DFT results

crystal	space group	case	theory	remark	result
AlB₄N₅	No. 8	-	HSE06@PBE	-	computed E_gap 3.51 eV
4H-BaSrMn₂O₆	-	(0001)-plane biaxial strain: +3%	HSEsol	not the ground state	computed E_gap 2.26 eV
NaFe₂F₇	No. 65	-	PBE+U	-	V/N 12.7 Å3/atom
HfSnO₄	No. 65	-	DFT (LDA)	-	formation energy -3.00 eV/atom
Sr₂TiSnO₆	No. 225	at the lattice parameters of Sr₂ZrSnO₆	DFT-PBEsol	-	frequency of the lowest Γ-point optical mode (negative values denote imaginary frequencies) -106.9 cm⁻¹
LaIrSi3	I4mm	-	DFT-PBEsol	-	formation energy -0.86 eV/atom
α-NaFeO2-type SrHfN₂	-	-	HSE06@PBE	-	computed E_gap 1.33 eV
lanthanum titanium trioxide	No. 156	-	DFT-PBEsol	-	formation energy -2.98 eV/atom
CePrH4	R-3m	-	PET-OMat-S (machine-learned potential)	-	formation energy -0.59 eV/atom
Zr₉Fe₂P₄	No. 127	-	DFT-PBE	-	net spin moment 0.00 Bohr magnetons per atom
Pt₂CuAl	No. 123	[110] axis strained uniaxially by +1.5%	DFT (LDA)	-	V/N 13.3 Å3/atom
Ga₂SeS	No. 160	-	PBE+D3	-	formation energy -0.65 eV/atom
GeSi₃	No. 42	-1.5% [001] uniaxial strain, lateral dimensions fixed	Tersoff (force field)	-	strain energy per atom 1.697 meV/atom; longitudinal stress in uniaxial tension (+) or compression (−) -1.662 GPa
AuNiPdGe	No. 156	-	DFT (LDA)	doubtful	average Fermi velocity 3.637 10⁵ m/s
MnFe₅Se₆	No. 164	(0001)-plane biaxial strain: -1.2%	DFT-PBE	-	net spin moment 0.19 Bohr magnetons per atom
MgCdGeSiO6	R3	-	DFT-PBEsol	-	formation energy -2.18 eV/atom